Crystal; Symmetry; Method; Remark; B0 [GPa]
Rb2LiIrCl6; #87; DFT-r2SCAN; doubtful; 28
Co2RhNi3Cd6; #71; SevenNet-l3i5 (machine-learned potential); -; 129
Ca2Rh3Co2B4; #69; DFT-PBEsol; -; 172
Nb4InZnC2; P-6m2; DFT-PBEsol; -; 174
Ni3S; #63; MACE-MPA-0 (machine-learned potential); doubtful: it relaxed to a cell whose proportions differ from the given one's by over 8%; 118
Na2HgSiSe4; #121; HISS; -; 36
SrAuGe3; I4mm; DFT-PBEsol; -; 75
TiOsCoGa; #216; SevenNet-0 (machine-learned potential); -; 204
FeRuCuAl3; I4/mmm; DFT-PBEsol; -; 175
WNi3; #221; DFT-PBEsol; -; 263
TiNiCuAl; #186; EAM (force field); -; 78
Nb2GaSb3; #115; PET-OMAD-S (machine-learned potential); -; 118
LaAg2Ga2; #139; DFT-HSE06; -; 77
AcAg2BS4; #23; DFT-PBEsol; -; 80
BaBi2S4; #166; rVV10; -; 40
LuZr3; #25; DFT-PBEsol; -; 85
MgZrTiO5; #36; rigid-ion Morse (force field); -; 161
LaPt2ZnSi2; #164; DFT-PBEsol; -; 134
MgGeN2; #122; DFT-PBEsol; -; 156
ordered BeHgSe1.5S0.5; #6; DFT-PBEsol; -; 65
VMoN2; P312; DFT-PBEsol; -; 366
Zr4SiC2Sb; #187; MACE-MPA-0 (machine-learned potential); -; 152
In2TeS4; I4/m; DFT-PBEsol; -; 20
MgHgS2; I-42d; DFT-PBEsol; -; 59
InGa2TeSe2; P3m1; MACE-MPA-0+D3(BJ) (machine-learned potential); -; 29
Au2ZnIn2Se4S; #8; DFT-r2SCAN; doubtful: this method may have relaxed the cell to another structure than the given one; 45
Ir2CoNiGe8; #139; PET-OMat-S (machine-learned potential); -; 129
Al4PN3; #221; DFT-PBEsol; -; 190
ordered Al0.5In0.5Pt; #63; SevenNet-0 (machine-learned potential); -; 127
Cu2ZnSnSeSTe2; #8; MACE-MPA-0 (machine-learned potential); -; 49
Na2InLaIBr5; #1; DFT-PBEsol; -; 15
Rb2K2AuICl2; #10; MACE-MPA-0 (machine-learned potential); -; 14